Calculated properties

* hydrogen-terminated Si(001)-2×1 surface with SB steps in the rebonded configuration, reaction GeH4(g) + H* → GeH3* + H2(g) (exchange with a surface group; the molecule's Ge atom gives one of its own H atoms to the leaving group, and takes the surface's) at a surface Si atom that is rebonded to a step, surface supercell of 4.73 nm²: transition-state theory on ωB97M-V//r2SCAN+rVV10 (remark: not checked against measurements) log10 of the reaction rate per free site in s⁻¹ from the gas at 1 Torr and 400 °C -9.4, log10 of the reaction rate per free site in s⁻¹ from the gas at 1 Torr and 600 °C -6.0, log10 of the reaction rate per free site in s⁻¹ from the gas at 1 Torr and 800 °C -3.8, log10 of the reaction rate per free site in s⁻¹ from the gas at 1 Torr and 1000 °C -2.3, log10 of the rate constant in s⁻¹ from the adsorbed state at 400 °C -2.4, log10 of the rate constant in s⁻¹ from the adsorbed state at 600 °C 1.2
* α-cristobalite SiO2(101) with 4.9 single Si-OH groups per nm², reaction O-SiCl3* + H2O → O-SiCl2(OH)* + HCl (co-reactant's ligand exchange; following O-H* + SiCl4 → O-SiCl3* + HCl; the grafted Si is bonded to one O of the surface), surface supercell of 1.63 nm²: transition-state theory on HSE06-D3(BJ)//r2SCAN+rVV10 (remark: r2SCAN+rVV10 missed its lab check on barriers; a higher saddle may lie on the way) log10 of the reaction rate per free site in s⁻¹ from the gas at 1 Torr and 100 °C 0.0, log10 of the reaction rate per free site in s⁻¹ from the gas at 1 Torr and 200 °C 0.0, log10 of the reaction rate per free site in s⁻¹ from the gas at 1 Torr and 300 °C 0.1, log10 of the reaction rate per free site in s⁻¹ from the gas at 1 Torr and 400 °C 0.1, log10 of the rate constant in s⁻¹ from the adsorbed state at 100 °C 1.8, log10 of the rate constant in s⁻¹ from the adsorbed state at 200 °C 3.7